First-principles data

| crystal | case | method | remark | relative change in optical effective mass due to spin-orbit coupling for the undoped host with rigid bands at the same electron density [%] |
|---|---|---|---|---|
| GaN (P63mc) with Cl on 2.78% of the N sites (1.2×10²¹ cm⁻³) | periodic array of neutral dopants, at the undoped r2SCAN lattice | r2SCAN | the same calculation in HSE06 missed its lab check | 0.0 |